{"formula": "Mo2Ir5Pt intermetallic", "sg": "Amm2, orthorhombic", "xc": "HSE06", "DOS near E_F (about ±0.4 eV) [states/eV per atom]": 0.527}